- inverse perovskite La3InO, at a pressure of 0.5 GPa: DFT (r2SCAN) mean density of states in a window of roughly ±0.2 eV centred on EF 0.583 states/eV per atom
- BaY2O4 (Fd-3m): hybrid DFT (HSE06) cell parameter a 9.933 angstrom, density 5.139 g/cc, average nearest-neighbor distance ⟨dNN⟩ 2.327 angstrom, average nearest-neighbor distance around Ba (CN = 4) 2.502 angstrom
- SrNiGe3 (Fmm2): DFT (r2SCAN) computed VBM–CBM gap 0.0 eV
- Mg2Y3Hf (P4/mmm): MACE-MPA-0 (machine-learned potential) Hill shear modulus 22.98 GPa, Hill-averaged Young's modulus 59.17 GPa, elastic stiffness constant C11 80.12 GPa, elastic stiffness constant C12 18.26 GPa, elastic stiffness constant C13 41.94 GPa, elastic stiffness constant C33 53.48 GPa
- CsK2TlCl4 (P2/m): HISS atomic volume 35 Å3/atom
- HfZn3 (Pm-3m): DFT (r2SCAN) atomic volume 16 Å3/atom
- NbHf2SiC4 (P3m1): WC (remark: doubtful: it includes the strain energy of another functional's geometry) formation energy from the elements -0.1 eV per atom
- MgAs2 (Pna21): DFT-LDA (remark: doubtful: it includes the strain energy of another functional's geometry) formation energy from the elements -0.2 eV per atom
- SrNi2Al3 (P6/mmm): DFT (r2SCAN) lowest zone-center optical phonon frequency (negative if imaginary) 101.0 cm^-1
- Sc2Li (P21/m): DFT (PBEsol) mean density of states in a window of roughly ±0.4 eV centred on EF 1.343 states/eV per atom, maximum phonon frequency at Γ (simulation cell) 333.4 cm^-1
- V2Pd2C (R-3m): r2SCAN+D3(BJ)-ATM mean density of states in a window of roughly ±0.2 eV centred on EF 0.968 states/eV per atom
- HfNbN (Pmn21): DFT (r2SCAN) electron-phonon resistivity at 300 K 35 μΩ·cm
- Co3PtSi8 (Pm-3m): r2SCAN-L formation energy from the elements -0.3 eV per atom
- AcAg2BSeS3 (P1): DFT (PBEsol) atomic volume 20 Å3/atom
- Cd2SnPbPSb3 (P1): DFT (PBEsol) computed VBM–CBM gap 0.0 eV
- AlN (P42/mnm), -2% isotropic strain within the (110) plane: DFT (PBEsol) strain energy 12.38 meV atom⁻¹, average of the two in-plane principal stresses (tension taken as positive) -9.210 GPa
- HgSn3Te3Se (Amm2), at the lattice parameters of PbSn3Te3Se: HISS mean density of states in a window of roughly ±0.2 eV centred on EF 0.016 states/eV per atom
- Hf2ZrCN2 (P3m1): rev-vdW-DF2 mean density of states in a window of roughly ±0.2 eV centred on EF 0.262 states/eV per atom
- Sc2Si (P-3m1): HSE06+D3(BJ) mean density of states in a window of roughly ±0.2 eV centred on EF 0.691 states/eV per atom, ⟨vF⟩ 2.453 10⁵ m/s
- Sr2PdZn (R3m): OFR2 formation energy from the elements -0.5 eV per atom
- TaNbPd3 (Cmcm): PET-OMAD-S (machine-learned potential) lowest zone-center optical phonon frequency (negative if imaginary) 77.66 cm^-1
- BaNiS3 (P63/mmc): DFT (PBEsol) mean density of states in a window of roughly ±0.2 eV centred on EF 0.335 states/eV per atom, elastic stiffness constant C11 79.35 GPa, elastic stiffness constant C12 26.98 GPa, elastic stiffness constant C13 33.06 GPa, elastic stiffness constant C33 77.08 GPa, elastic stiffness constant C44 -7.52 GPa
- Ba2CuAuO4 (P4/mmm), -2% isotropic strain within the (100) plane: DFT (PBEsol) atomic volume 16 Å3/atom
- GeSi5C6 (Pmm2): DFT-LDA computed VBM–CBM gap 1.3 eV